{"compound": "IrPt", "space_group": "Pm-3m", "method": "r2SCAN", "density [g/cm³]": 21.36, "mean distance to the nearest neighbour [Å]": 2.694, "lattice constant a [Å]": 3.111, "mean distance from the Pt site to its 8 nearest neighbours [Å]": 2.694}